Computed values

- CN4Si2 in Aea2, Cu substitutional on C: DD-RSH-CAM distance from the Cu atom to its nearest neighbour, N (charge -3) 1.87 Å, displacement of the Cu atom from the lattice site (charge -3) 0.84 Å